Computed values

Na$_{2}$Cu$_{2}$F$_{7}$ (Imma)
functional: r2SCAN+U
shear modulus μ: 31 GPa
Young's modulus: 81 GPa

Ti$_{3}$Ru$_{2}$Ir$_{3}$Si$_{2}$O$_{20}$ (Cmmm)
functional: r2SCAN+U
shear modulus μ: 123 GPa
Young's modulus: 321 GPa

half-Heusler MgNiSb
functional: DFT-r2SCAN
shear modulus μ: 49 GPa
Young's modulus: 126 GPa

LuFeAl$_{2}$ (Cmcm)
functional: DFT-r2SCAN
shear modulus μ: 55 GPa
Young's modulus: 139 GPa

BaFePdAs$_{2}$ (P3m1)
functional: DFT-r2SCAN
shear modulus μ: 31 GPa
Young's modulus: 80 GPa

Ni$_{2}$Fe$_{3}$GaO$_{8}$ (R3m)
functional: r2SCAN+U
shear modulus μ: 61 GPa
Young's modulus: 166 GPa

Nb$_{4}$C$_{3}$N (R$\bar{3}$m)
functional: DFT (LDA)
shear modulus μ: 197 GPa
Young's modulus: 494 GPa

Sr$_{5}$Ti$_{5}$O$_{13}$ (P$\bar{1}$)
functional: r2SCAN+U
shear modulus μ: 72 GPa
Young's modulus: 184 GPa